{"formula": "a free-standing (001) film of 6 cation layers cut from polar orthorhombic (Pca21) Hf0.5Zr0.5O2", "case": "polar axis c, Hf and Zr in alternate planes, at +1.5% biaxial strain, bare, faces named by its polarization as cut", "xc": "r2SCAN+rVV10", "remark": "not checked against measurements; the film left that phase as it relaxed, and what it became depends on the search", "mean bond length of oxygen with 3 cation neighbours on the positively polarised face [Å]": 2.05, "average net atomic charge (Bader) of oxygen with 3 cation neighbors at the polarization's positive face [e]": -1.28}